DFT results

[PET-OMat-S (machine-learned potential)] AuScO₂ (P6₃/mmc), -1.5% biaxial strain parallel to (0001): energy relative to the unstrained cell = 3.844 meV/atom, mean in-plane stress, positive in tension = -3.039 GPa
[Stillinger-Weber (force field)] ordered CdS₀.₆Se₀.₄ (I4̄m2): volume = 25.9 Å³ per atom
[DFT (r2SCAN)] TiSiO4 (P21): density = 1.888 g/cm³, mean distance to the nearest neighbour = 1.649 Å, lattice constant a = 5.588 Å, lattice constant b = 9.105 Å, lattice constant c = 5.588 Å, β of the conventional cell = 120.0 °
[DFT-LDA] WReS₂Se₂ (P3m1): density of states within about 0.4 eV of the Fermi level = 0.405 states/eV per atom
[DFT (PBE)] BaTiO3 (Pm), +1.5% biaxial strain in the (001) plane, other dimensions held: energy relative to the unstrained cell = 5.230 meV/atom, mean in-plane stress, positive in tension = 3.378 GPa
[LDA (VWN)] CoNi₂Cu₃ (Pmmm), ε_[010] = -3%, uniaxial: theoretical band gap = 0.00 eV
[DFT (PBE)] CoNiGeSi (Pm): lattice constant a = 5.284 Å, lattice constant b = 3.273 Å, lattice constant c = 5.883 Å, density = 7.127 g/cm³, mean distance to the nearest neighbour = 2.305 Å, β of the conventional cell = 90.16 °
[SevenNet-0+D3(BJ) (machine-learned potential)] BaFI (F4̄3m), at 4 GPa: lowest optical phonon at the zone centre (negative if imaginary) = 66.42 cm⁻¹
[DFT (PBEsol)] LaMnMg2 (P4/mmm): density = 4.453 g/cm³, mean distance to the nearest neighbour = 2.944 Å, lattice constant a = 3.315 Å, lattice constant c = 8.227 Å, mean distance from the Mg site to its 5 nearest neighbours = 2.883 Å
[DFT (PBEsol)] BeSO4 (I-4): static dielectric constant = 4.4
[DFT (PBEsol)] Sn₃SSeTe (I4mm), constrained to the Ge₃SSeTe lattice: mean distance to the nearest neighbour = 2.763 Å, mean distance from the Sn site to its first shell of neighbours = 2.830 Å
[SCAN] ordered Ge₀.₂₅Si₀.₇₅ (C2) (remark: doubtful: it includes the strain energy of another functional's geometry): formation energy = 0.20 eV per atom
[GW (G₀W₀@PBE)] ordered Hf₀.₅Zr₀.₅O₂ (P4̄m2), ε_[001] = +2.4%, uniaxial: theoretical band gap = 5.98 eV
[DFT (PBE)] La₃Ti₂N₃O₄ (I4̄m2), ε_[001] = -0.5%, uniaxial: hole mass (harmonic mean over directions) = 0.566 m_e
[MACE-MPA-0 (machine-learned potential)] Pb2NbSnO6 (I4/m): volume = 14.0 Å³ per atom
[HSE06@PBE] CsNaH₂O₂ (Pm): theoretical band gap = 4.20 eV
[SCAN] Pb₂SbAuTe₅ (P3m1): density of states within about 0.2 eV of the Fermi level = 0.645 states/eV per atom
[rev-vdW-DF2] Sc₂Ge₂Se₅ (P3̄m1): volume = 23.4 Å³ per atom
[DFT (PBE)] Li2MgTa2O7 (I4/mmm): formation energy = -2.55 eV per atom
[PBE+D3(BJ)] NbSSe (P6̄m2): density = 5.679 g/cm³, mean distance to the nearest neighbour = 2.529 Å, lattice constant a = 3.359 Å, lattice constant c = 12.21 Å, mean distance from the Nb site to its 6 nearest neighbours = 2.529 Å
[GW (G₀W₀@PBE)] ordered Hf₀.₅Ti₀.₅O₂ (P4̄m2): theoretical smallest direct gap = 3.958 eV
[PET-OMat-S (machine-learned potential)] VMoSi₄ (Cmmm): bulk modulus = 184 GPa
[DFT (PBEsol)] GaAl7N8 (Cm), at 2.5 GPa: longest distance from Al to its first shell of neighbours = 1.902 Å, change in volume = -1.210 %
[DFT (PBEsol)] HfSnS₄ (P2₁/m): mean distance from the Sn site to its 7 nearest neighbours = 2.706 Å
[DFT (PBE)] WS₃ (tungsten trisulphide) (Imma): density of states within about 0.2 eV of the Fermi level = 0.546 states/eV per atom
[DFT (PBE)] Ta2CN (Pmma): density of states within about 0.4 eV of the Fermi level = 0.326 states/eV per atom, energy relative to the Pmmm order = -12.56 meV/atom
[DFT (PBEsol)] GaAl3N4 (Cm), -1.5% biaxial strain in the (001) plane: longest distance from N to its first shell of neighbours = 1.939 Å, strain normal to the (001) plane = 1.062 %
[HSE06@PBE] Li2HfO3 (C2/m): theoretical band gap = 6.50 eV
[DFT (r2SCAN)] Mg₄SSe₂Te (P3m1): formation energy = -1.39 eV per atom
[DFT (PBE)] Hf₂Ti₂CN₃ (R3m), -1% biaxial strain parallel to (0001): density of states within about 0.2 eV of the Fermi level = 0.352 states/eV per atom, energy relative to the unstrained cell = 3.775 meV/atom, mean in-plane stress, positive in tension = -5.365 GPa
[DFT (PBE)] Ga3AlN2As2 (P3m1), at 10 GPa: change in volume = -9.069 %
[DFT (PBE)] ZrTi2PtSi4 (Pm), +1.5% uniaxial strain along [010]: volume = 15.7 Å³ per atom